RhBiSe in P2$_1$3, at 1.5 GPa | HSE06 | theoretical minimum vertical band gap: 1.076 eV | median photon energy of the optical transitions: 2.868 eV
Mg$_3$La$_3$Pt$_2$Ag in P$\bar{6}$2m | rVV10 (remark: doubtful: it includes the strain energy of another functional's geometry) | E$_f$: -0.7 eV/atom
Cr$_7$Ge in I4/mmm | PBEsol (remark: doubtful) | crystal density: 7.864 g/cm³ | average nearest-neighbor distance ⟨d$_{NN}$⟩: 2.431 angstrom | lattice constant a: 4.014 angstrom | unit-cell edge length c: 11.44 angstrom | mean distance between the Cr site and its first-shell neighbors: 2.576 angstrom
Pt4CoCuAl6 in I4/mmm, -0.5% biaxial strain in the (001) plane | PBEsol | DOS within ~0.4 eV of E$_F$: 0.357 states/eV per atom | strain energy E$_s$: 0.230 meV atom⁻¹ | direction-averaged in-plane stress σ$_{ip}$ (positive for tension): -0.705 GPa
In3Ga5As7Sb in Pm, on the lattice of In3Ga5P7Sb | HSE06 | theoretical minimum vertical band gap: 0.355 eV
Be2BO3H in R-3c, +1.5% biaxial strain in the (0001) plane | mTASK | harmonic mean of the directional hole effective masses: 1.729 m_e
Mo$_3$Co$_4$Sn$_2$ in P$\bar{3}$m1, +3.38% shear strain between [1-100] and [0001] | PBEsol+DMFT | largest paramagnetic-state d-shell local moment at long times: 0.873 μB | instantaneous d-shell moment (maximum over sites): 1.827 μB | quasiparticle mass enhancement: 2.069
TaNb$_{10}$ in C2/m, at 15 GPa | GFN1-xTB (tight binding) | mean atomic volume: 17 Å³ per atom
ScPdGa in P-6m2 | PBEsol | minimum optical phonon frequency ω$_{min}$ at the Γ point (imaginary modes negative): 100.7 cm⁻¹
Nb3Co8Ag in P3m1, at 12 GPa | r²SCAN | DOS within ~0.4 eV of E$_F$: 1.100 states/eV per atom | spin polarization around the Fermi energy: -22.33 % | maximum site-projected spin moment: 1.406 μB
NbAs in I41md, -2.25% uniaxial strain along [110], other dimensions held | PBEsol | strain energy E$_s$: 11.46 meV atom⁻¹ | applied uniaxial stress (σ > 0 for tension): -9.859 GPa
Ca$_3$Ga$_4$Si$_2$ in C2/m, -1% uniaxial strain along [100] | r²SCAN | DOS within ~0.2 eV of E$_F$: 0.267 states/eV per atom | strain energy E$_s$: 0.670 meV atom⁻¹ | applied uniaxial stress (σ > 0 for tension): -0.890 GPa